First-principles data

According to r²SCAN, the (010) surface of Na4AuTl (Fmmm) (ending in 3 Na over 2 Au and, on the other side, ending in Na2Tl2 over 3 Na) has a mean surface energy of 0.45 J/m² and a mean tensile surface stress averaged over directions of -0.1 N/m.